DFT results

According to r2SCAN+rVV10, V3As2Se3 (space group Pm) has an energy of formation of -0.78 eV per atom.